r2SCAN+rVV10 run on La4Pd3Te8 (P-4m2) finished: ħω_p (intraband, unscreened) = 4.52 eV, lowest principal unscreened plasma frequency = 0.21 eV, lowest plasmon energy ħω_pl = 14.91 eV, absorptance averaged over the solar spectrum in the opaque limit = 52 %, daylight transmission at 10 nm thickness = 29 %, spectral width of the indefinite-permittivity range = 0.90 eV
r2SCAN meta-GGA run on Ba3Tm2O5Cl2 (I4/mmm) finished: average Bader volume per Ba atom = 24.6 Å^3, average Bader volume per Tm atom = 12.3 Å^3, average Bader volume per O atom = 15.3 Å^3, average Bader volume per Cl atom = 30.6 Å^3
r2SCAN meta-GGA run on ordered LiHf0.5Ti0.5PtIn (P-4m2) finished: formation energy relative to the convex hull = 3 meV atom⁻¹, cohesive energy Ec = 4.58 eV/atom, D_calc = 10.88 g/cm^3, formation energy with SOC = -0.786 eV/atom
r2SCAN meta-GGA run on Cr4GaAlC2 (P-6m2) finished: Drude plasma energy ħΩ_p = 2.66 eV, root-mean-square Fermi velocity = 2.61 ×10⁵ m/s, ρ0λ product = 19.0 ×10⁻¹⁶ Ω m², lowest free-carrier plasma energy = 1.67 eV, ħω_p (max) = 3.04 eV, product of bulk resistivity and mean free path (ρ0λ) along the optimal axis = 15.1 ×10⁻¹⁶ Ω m²
r2SCAN+rVV10 run on BiSbAs (Cm) finished: mean Bader charge on bismuth atoms = 0.53 e, mean Bader charge on antimony atoms = 0.03 e, mean Bader charge on arsenic atoms = -0.55 e
r2SCAN meta-GGA run on CmTa2O7 (C2/m) finished: resistivity × MFP, worst axis = 294 ×10⁻¹⁶ Ω m², spin polarization of the current = 100 %
r2SCAN meta-GGA run on CoRh5Al6 (Immm) finished: Drude plasma energy ħΩ_p = 3.59 eV, root-mean-square Fermi velocity = 4.87 ×10⁵ m/s, ρ0λ product = 22.3 ×10⁻¹⁶ Ω m², lowest free-carrier plasma energy = 3.50 eV, ħω_p (max) = 3.68 eV, product of bulk resistivity and mean free path (ρ0λ) along the optimal axis = 19.1 ×10⁻¹⁶ Ω m²
r2SCAN+rVV10 run on Cu2MgSnTe4 (Pmn2_1) finished: average Bader volume per Cu atom = 17.1 Å^3, average Bader volume per Mg atom = 7.7 Å^3, average Bader volume per Sn atom = 26.2 Å^3, average Bader volume per Te atom = 42.0 Å^3